{"formula": "trigonal Al2 Fe9 Ga1", "sg": "No. 164", "xc": "LDA (VWN)", "density of electronic states g(E) within roughly 0.4 eV on either side of the Fermi level [states/eV per atom]": 0.796, "spin polarization near the Fermi level [%]": -26.17, "largest on-site spin moment [μ_B]": 2.315}